Relaxed structures from a DFT study of one Sc atom on free-standing monolayer 1T-HfSe2 with two Se vacancies, one in each face and as close as they can be

They can include metastable forms and reference structures, such as a clean host or a free molecule. Learned potentials proposed many of the starting structures, and made any amorphous part.

A slab (Hf16ScSe30, net moment 1 μB), relaxed in r2SCAN+rVV10:
47
Lattice="15.019 0 0 -7.5095 13.0068 0 0 0 17" pbc="T T F"
Se -4.723 12.346 6.53
Se 0.817 2.747 6.567
Se 4.843 2.8 6.667
Se -0.996 5.956 6.742
Se -2.855 9.168 6.74
Se -0.915 12.498 6.732
Se 8.515 2.744 6.839
Se 12.229 2.697 6.839
Se 2.846 5.96 6.759
Se 10.287 5.959 6.838
Se 0.942 9.208 6.793
Se 6.604 6.012 6.851
Se 4.715 9.292 6.906
Se 8.44 9.27 6.862
Se 2.901 12.452 6.893
Hf 2.806 1.609 7.806
Hf 0.92 4.91 8.245
Hf -2.795 11.354 8.214
Hf 6.593 1.672 8.324
Hf -0.895 1.778 8.331
Hf 2.769 8.045 8.346
Hf -0.964 8.117 8.306
Hf -6.412 11.411 8.342
Hf 0.843 11.373 8.324
Hf 10.303 1.639 8.445
Hf 4.73 4.862 8.357
Hf 12.159 4.914 8.369
Hf 10.315 8.116 8.368
Hf 8.447 4.893 8.48
Hf 6.566 8.116 8.457
Hf 4.427 11.233 8.623
Se 12.388 0.532 9.846
Se 4.574 0.565 9.768
Se 2.738 3.598 9.786
Se 6.653 10.489 9.848
Se 8.414 0.531 9.923
Se -0.867 3.76 9.929
Se 0.908 6.986 9.891
Se 4.662 7.019 9.947
Se -2.798 7.065 9.93
Se -1.005 10.311 9.881
Se -4.676 10.405 9.935
Se 6.517 3.756 9.959
Se 10.357 3.796 10.007
Se 8.462 7.086 10.01
Se 2.655 10.209 10.051
Sc 2.096 1.076 10.47

A slab (Hf16ScSe30, net moment 1 μB), relaxed in r2SCAN+rVV10:
47
Lattice="15.019 0 0 -7.5095 13.0068 0 0 0 17" pbc="T T F"
Se 0.921 2.762 6.444
Se 4.746 2.767 6.733
Se -0.957 5.965 6.731
Se 2.87 5.978 6.718
Se -4.746 12.415 6.72
Se -0.943 12.489 6.748
Se 8.464 2.69 6.832
Se 12.204 2.724 6.76
Se 10.298 5.942 6.769
Se 6.611 5.99 6.824
Se -2.843 9.193 6.781
Se 0.944 9.22 6.803
Se 8.43 9.254 6.831
Se 4.703 9.272 6.904
Se 2.881 12.413 6.87
Hf 2.706 1.687 8.054
Hf -0.782 1.823 8.208
Hf 0.963 4.813 8.215
Hf 4.696 4.852 8.328
Hf 12.214 4.853 8.304
Hf 2.747 8.006 8.335
Hf 10.374 8.033 8.337
Hf -0.941 8.08 8.285
Hf -2.791 11.412 8.297
Hf 10.36 1.631 8.367
Hf 6.545 1.659 8.378
Hf 8.46 4.858 8.417
Hf 6.555 8.075 8.425
Hf -6.396 11.261 8.385
Hf 0.835 11.394 8.356
Hf 4.409 11.214 8.611
Se 12.464 0.525 9.729
Se 4.508 0.572 9.807
Se 6.63 10.449 9.845
Se 8.442 0.551 9.915
Se -0.914 3.806 9.936
Se 2.84 3.76 9.896
Se 10.37 3.771 9.941
Se -2.802 7.044 9.904
Se 0.907 6.956 9.878
Se 4.671 7.045 9.935
Se -4.668 10.317 9.943
Se -0.984 10.287 9.886
Se 6.553 3.782 9.95
Se 8.469 7.044 9.951
Se 2.651 10.209 10.056
Sc 0.97 2.125 10.556

A slab (Hf16ScSe30, net moment 1 μB), relaxed in r2SCAN+rVV10:
47
Lattice="15.019 0 0 -7.5095 13.0068 0 0 0 17" pbc="T T F"
Se 0.915 2.645 6.639
Se -4.764 12.48 6.641
Se 12.118 2.693 6.703
Se 4.79 2.767 6.653
Se -0.974 5.94 6.658
Se 10.299 5.949 6.721
Se 2.859 5.975 6.687
Se -2.855 9.198 6.661
Se 0.956 9.226 6.702
Se 8.39 9.153 6.706
Se -0.909 12.498 6.689
Se 8.444 2.722 6.756
Se 6.578 5.956 6.757
Se 4.734 9.298 6.794
Se 2.906 12.46 6.792
Hf 2.977 1.72 8.046
Hf -0.987 1.764 8.135
Hf -6.476 11.274 8.138
Hf 0.937 4.92 8.193
Hf -0.959 8.117 8.195
Hf -2.78 11.359 8.199
Hf 6.626 1.627 8.329
Hf 10.276 1.648 8.336
Hf 4.722 4.926 8.329
Hf 12.155 4.902 8.275
Hf 2.793 8.104 8.254
Hf 6.563 8.078 8.339
Hf 10.322 8.078 8.278
Hf 0.905 11.376 8.256
Hf 8.446 4.878 8.375
Hf 4.539 11.294 8.483
Se 4.577 0.544 9.754
Se -0.887 3.721 9.791
Se 2.755 3.699 9.753
Se 0.907 7.021 9.796
Se -2.801 7.057 9.829
Se -0.978 10.287 9.8
Se -4.733 10.383 9.795
Se 8.416 0.514 9.89
Se 12.24 0.595 9.899
Se 6.55 3.786 9.894
Se 10.351 3.804 9.907
Se 4.648 7.037 9.89
Se 8.466 7.067 9.908
Se 2.743 10.259 9.944
Se 6.631 10.309 9.901
Sc 7.132 12.793 10.362

A slab (Hf16ScSe30, net moment 1 μB), relaxed in r2SCAN+rVV10:
47
Lattice="15.019 0 0 -7.5095 13.0068 0 0 0 17" pbc="T T F"
Se 8.505 8.573 6.343
Se 10.239 5.753 6.701
Se 4.658 9.069 6.677
Se 2.818 12.422 6.674
Se 12.136 2.88 6.824
Se 0.861 9.207 6.823
Se 8.355 2.616 6.864
Se 6.559 5.712 6.868
Se 4.655 2.715 7.005
Se 2.721 5.806 7.036
Se -0.851 6.003 7.046
Se -3.026 9.406 7.018
Se -1.08 12.484 6.991
Se -5.042 12.682 7.291
Se 0.538 2.499 7.78
Hf -5.807 10.355 7.979
Hf 6.696 8.016 8.119
Hf 10.299 1.564 8.224
Hf 4.531 11.174 8.173
Hf 2.765 8.057 8.323
Hf 0.875 11.316 8.329
Sc 7.376 12.965 8.381
Hf 8.594 4.847 8.48
Hf -2.927 5.291 8.511
Hf 10.437 7.734 8.475
Hf -1.078 8.167 8.489
Hf 6.66 1.681 8.598
Hf 4.751 4.968 8.61
Hf 3.014 1.854 8.671
Hf -2.778 11.434 8.73
Hf 0.814 4.992 8.866
Hf 13.27 2.651 9.066
Se 6.93 10.476 9.258
Se 12.468 0.313 9.693
Se 8.361 6.995 9.937
Se 4.771 7.195 9.922
Se 2.88 10.314 9.885
Se 8.581 0.521 9.952
Se 10.539 3.603 9.955
Se 6.639 3.79 10.108
Se 0.97 7.304 10.089
Se -0.832 10.408 10.085
Se 4.66 0.616 10.234
Se 2.871 3.905 10.246
Se -4.601 10.134 10.178
Se -2.715 7.267 10.278
Se -0.991 4.457 10.657

A slab (Hf16ScSe30, net moment 1 μB), relaxed in r2SCAN+rVV10:
47
Lattice="15.019 0 0 -7.5095 13.0068 0 0 0 17" pbc="T T F"
Sc 12.691 0.211 6.444
Se 4.848 2.801 6.944
Se -2.829 9.186 7.048
Se 8.538 2.685 7.121
Se 12.177 2.687 7.061
Se -0.944 5.904 7.06
Se 10.317 5.941 7.096
Se 2.809 5.964 7.086
Se 6.599 5.988 7.113
Se 0.954 9.215 7.051
Se 8.415 9.192 7.055
Se 2.827 12.42 7.105
Se -0.931 12.476 7.065
Se 4.756 9.382 7.192
Se -4.858 12.482 7.154
Se 0.821 2.469 7.271
Hf 3.1 1.78 8.39
Hf 0.916 4.843 8.634
Hf 4.731 4.967 8.644
Hf -0.93 8.101 8.583
Hf 2.799 8.162 8.622
Hf 8.459 11.161 8.612
Hf -2.765 11.359 8.574
Hf 6.71 1.616 8.663
Hf 8.487 4.848 8.712
Hf 12.215 4.848 8.695
Hf -4.637 8.033 8.663
Hf 6.529 8.116 8.701
Hf 0.957 11.358 8.673
Hf 10.368 1.565 8.784
Hf 13.828 1.582 8.79
Hf 4.697 11.504 8.945
Se 4.635 0.555 10.096
Se 2.826 3.704 10.13
Se -0.956 3.792 10.239
Se 6.558 3.785 10.196
Se 0.946 7.015 10.169
Se 8.475 7.05 10.217
Se -2.79 7.05 10.231
Se -4.725 10.325 10.167
Se -0.987 10.269 10.175
Se 8.406 0.496 10.283
Se 10.327 3.802 10.266
Se 4.672 7.054 10.253
Se 2.74 10.273 10.267
Se 6.637 10.305 10.28
Se 12.163 0.576 10.556

A slab (Hf16ScSe30, net moment 1 μB), relaxed in r2SCAN+rVV10:
47
Lattice="15.019 0 0 -7.5095 13.0068 0 0 0 17" pbc="T T F"
Se 11.665 3.098 6.489
Se 8.324 2.733 7.034
Se 2.886 12.322 6.996
Se 4.819 2.755 7.061
Se 10.14 6.067 7.135
Se 0.926 9.081 7.117
Se -1.009 12.404 7.109
Se 1.068 2.69 7.197
Se -0.943 5.785 7.247
Se 2.821 5.901 7.213
Se 6.536 5.94 7.219
Se 4.757 9.125 7.174
Se -2.873 9.155 7.222
Se 8.392 9.111 7.262
Sc 0.02 0.264 7.39
Se -4.95 12.398 7.428
Hf -1.379 2.923 8.027
Hf 10.373 1.673 8.276
Hf 0.916 11.344 8.54
Hf 3.134 1.741 8.562
Hf 6.7 1.554 8.726
Hf 2.788 8.05 8.71
Hf -0.979 8.088 8.725
Hf 4.625 11.177 8.681
Hf 8.443 4.845 8.766
Hf 4.748 4.89 8.824
Hf 11.964 5.15 8.796
Hf -2.822 11.287 8.791
Hf 1.033 4.913 8.933
Hf 6.547 7.978 8.884
Hf 10.345 8.006 8.887
Hf 8.513 10.885 9.011
Se 12.953 0.671 9.114
Se 8.657 0.522 10.103
Se 10.336 3.598 10.149
Se 4.721 0.534 10.235
Se -0.854 10.309 10.236
Se 2.808 10.328 10.232
Se 6.594 3.697 10.31
Se -1.012 3.971 10.339
Se 2.844 3.628 10.351
Se 8.431 6.93 10.422
Se 4.638 6.989 10.408
Se 0.964 7.104 10.351
Se 6.458 10.265 10.398
Se -2.752 7.155 10.472
Se -4.555 10.236 10.511

A slab (Hf16ScSe30, net moment 1 μB), relaxed in r2SCAN+rVV10:
47
Lattice="15.019 0 0 -7.5095 13.0068 0 0 0 17" pbc="T T F"
Se 11.88 2.953 6.237
Se 9.8 6.25 6.302
Se 8.249 2.752 6.57
Se 2.858 12.283 6.64
Se -0.891 12.384 6.639
Se -2.695 9.042 6.701
Se 8.296 9.329 6.713
Se -4.595 12.432 6.732
Se 6.373 6.029 6.84
Se 4.641 2.71 6.859
Se 0.955 8.989 6.869
Se 4.593 9.157 6.913
Se 2.715 5.733 7.088
Se -0.778 5.494 7.202
Se 0.622 2.294 7.531
Hf 11.705 5.332 7.653
Hf 10.261 1.654 7.83
Hf 8.337 4.941 8.19
Hf 10.251 8.2 8.181
Hf -2.705 11.245 8.232
Hf 0.868 11.316 8.24
Hf 6.633 1.559 8.287
Hf 3 1.458 8.402
Hf -0.958 8.013 8.433
Hf 6.585 8.186 8.403
Hf -6.148 11.207 8.383
Hf -1.752 3.058 8.509
Hf 2.77 7.948 8.532
Hf 4.409 11.21 8.461
Hf 4.726 4.833 8.56
Hf 1.101 4.664 8.989
Se 12.325 0.692 9.373
Se 10.569 3.814 9.456
Se 8.59 0.554 9.702
Sc -0.117 0.914 9.725
Se -2.97 6.931 9.733
Se 6.665 10.716 9.739
Se 8.45 7.03 9.832
Se 4.821 0.374 9.887
Se 6.754 3.719 9.904
Se -0.897 10.21 9.884
Se -4.501 10.226 9.988
Se 2.722 10.279 10.036
Se 4.763 7.052 10.064
Se 3.076 3.5 10.205
Se 0.901 7.008 10.163
Se -0.505 3.437 10.763
